First-principles data

Task: estimate the r2SCAN+rVV10 result for a free-standing (110) film of 4 cation layers cut from rutile (P42/mnm) TiO2 (2×1 cell, with 2 HF taken up on each face per 38 Å² cell) (remark: not checked against measurements; these methods wrongly put other TiO2 phases below rutile).
Answer: E_rel (refs. bulk P42/mnm rutile and free HF, 0 K) -104.2 meV per cation